| Formula | System | Functional | Total spin-up minus spin-down population of the C atoms [electrons] | Total spin-up minus spin-down population of the Mg atoms [electrons] | Total spin-up minus spin-down population of the Si atoms [electrons] |
|---|---|---|---|---|---|
| 4H-SiC | Si-site Mg (MgSi), 4H polytype, charge +1, spin 3/2, on the quasi-cubic site of Si, about C3v symmetry | r²SCAN on HSE06 geometries | 2.79 | 0.14 | 0.07 |